| Formula | Case | Method | Ionization potential [eV] |
|---|---|---|---|
| GeSe2 | 2D slab, on the lattice of HfSe2 | r²SCAN | 6.38 |